Calculated properties

r2SCAN run on C15 TiCo2 (Fd-3m), Cd atom occupying a Ti lattice site (Cd_Ti), sublattice concentration 1/8 finished: substitution energy = 1.62 eV
r2SCAN+D3(BJ)-ATM run on ZrZn (Pm-3m), Ga substituting for Zn, 1 in 16 finished: substitution energy = -0.53 eV
MACE-MPA-0 (machine-learned potential) run on YAP (YAlO3), Hg atom occupying an Al lattice site (Hg_Al), sublattice concentration 1/8 finished: substitution energy = 9.55 eV
PBEsol run on BaTeS3 (Pnma), Cs atom occupying a Ba lattice site (Cs_Ba), sublattice concentration 1/8 finished: substitution energy = 3.19 eV
PBEsol run on TaZn3 (P4/mmm), Ga substituting for Zn (next to 4 Ta and 8 Zn), 1 in 24 finished: substitution energy = 0.24 eV
r2SCAN+rVV10 run on Ti3Ni4 (R-3), Rh substituting for Ni (14-fold site), 1 in 16 finished: substitution energy = -1.03 eV
PBEsol run on CuPN2 (I-42d), In substituting for P, 1 in 8 finished: substitution energy = 3.36 eV
r2SCAN run on WRh3 (P63/mmc), Sn atom occupying a W lattice site (Sn_W), sublattice concentration 1/6 finished: substitution energy = 0.01 eV
LDA run on Ta2N (P-31m), Se atom occupying a N lattice site (Se_N) (site 2 of 2), sublattice concentration 1/9 (remark: doubtful: it includes the strain energy of another functional's geometry) finished: substitution energy = 5.96 eV
r2SCAN run on PtAu2 (I4/mmm), Fe atom occupying a Pt lattice site (Fe_Pt), sublattice concentration 1/9 (remark: doubtful) finished: substitution energy = -0.15 eV
BEEF-vdW run on Ti2AlC MAX phase (P63/mmc), Cd atom occupying a Ti lattice site (Cd_Ti), sublattice concentration 1/16 finished: substitution energy = 3.77 eV
LDA run on Ti2AgAl3 (R-3m), Hg atom occupying an Al lattice site (Hg_Al), sublattice concentration 1/12 (remark: doubtful: it includes the strain energy of another functional's geometry) finished: substitution energy = 0.90 eV
MACE-MPA-0 (machine-learned potential) run on InN (F-43m), Li substituting for In, 1 in 27 finished: substitution energy = 0.57 eV
OFR2 run on orthorhombic ZnSiN2, Ag atom occupying a Zn lattice site (Ag_Zn), sublattice concentration 1/8 (remark: doubtful: it includes the strain energy of another functional's geometry) finished: substitution energy = 3.47 eV
optB88-vdW run on Ga4Al3AsSb6 (Cm), Zn atom occupying a Ga lattice site (Zn_Ga) (site 3 of 4), sublattice concentration 1/12 (remark: doubtful: it includes the strain energy of another functional's geometry) finished: substitution energy = 0.42 eV
HSE06+D3(BJ) run on ordered GaTe0.375Se0.375S0.25 (Cm), Sn atom occupying a Ga lattice site (Sn_Ga) (site 4 of 8), sublattice concentration 1/16 (remark: doubtful: it includes the strain energy of another functional's geometry) finished: substitution energy = 1.60 eV
PET-OMAD-S (machine-learned potential) run on In6AsSb5 (P1), Pb atom occupying an In lattice site (Pb_In) (site 3 of 6), sublattice concentration 1/18 finished: substitution energy = 0.66 eV
mBEEF run on BaSr2CaTe4 (P2/m), Cl substituting for Te (next to 2 Ba, 1 Ca and 3 Sr), 1 in 16 (remark: doubtful: it includes the strain energy of another functional's geometry) finished: substitution energy = -0.02 eV
HSE06 run on Sn2AsTe (P-3m1), Se atom occupying a Te lattice site (Se_Te) (site 2 of 2), sublattice concentration 1/9 finished: substitution energy = -0.23 eV
OFR2 run on Y5Zr3N8 (R-3m), Bi atom occupying a Zr lattice site (Bi_Zr), sublattice concentration 1/6 (remark: doubtful: it includes the strain energy of another functional's geometry) finished: substitution energy = 6.06 eV
SCAN+rVV10 run on Mg3YRhNi7 (Cm), Ca substituting for Mg (next to 1 Mg, 9 Ni, 3 Rh and 3 Y), 1 in 9 (remark: doubtful: it includes the strain energy of another functional's geometry) finished: substitution energy = 0.18 eV
r2SCAN+rVV10 run on Sn3Pt2S10 (C2/m), As atom occupying a S lattice site (As_S) (site 1 of 5), sublattice concentration 1/30 finished: substitution energy = 2.25 eV
r2SCAN+D3(BJ) run on Hf2TaMoSi2 (Pmc21), Zr atom occupying a Ta lattice site (Zr_Ta), sublattice concentration 1/4 finished: substitution energy = 0.41 eV
r2SCAN+rVV10 run on BaInSnH (P3m1), Si atom occupying an In lattice site (Si_In), sublattice concentration 1/9 (remark: doubtful) finished: substitution energy = 0.90 eV
MS1 run on LuB2C (Pbam), Ge substituting for C, 1 in 8 (remark: doubtful: it includes the strain energy of another functional's geometry) finished: substitution energy = 3.58 eV
HSE06 run on ordered ZnSe0.5Te0.5 (P3m1), S atom occupying a Te lattice site (S_Te) (site 3 of 4), sublattice concentration 1/12 finished: substitution energy = -0.68 eV
BLYP run on Mg2ZnS2Se (Cmc21), Cu atom occupying a Zn lattice site (Cu_Zn), sublattice concentration 1/8 (remark: doubtful: it includes the strain energy of another functional's geometry) finished: substitution energy = 2.22 eV
r2SCAN run on Ta2NbWC3 (R3m), Cr atom occupying a Nb lattice site (Cr_Nb), sublattice concentration 1/4 finished: substitution energy = 1.85 eV
MACE-MPA-0 (machine-learned potential) run on rhombohedral BaTiO3 (R3m), Br substituting for O, 1 in 21 finished: substitution energy = 4.05 eV
AM05 run on Hf3Fe2Ni (P4/mmm), Pt atom occupying a Ni lattice site (Pt_Ni), sublattice concentration 1/4 (remark: doubtful: it includes the strain energy of another functional's geometry) finished: substitution energy = -1.04 eV
PET-OMat-S (machine-learned potential) run on CsBeCuS2 (Cmme), Ga atom occupying a Be lattice site (Ga_Be), sublattice concentration 1/8 finished: substitution energy = 1.20 eV
HSE06 run on Li2HfCl6, S atom occupying a Cl lattice site (S_Cl) in a sheet, sublattice concentration 1/24 finished: substitution energy = 3.01 eV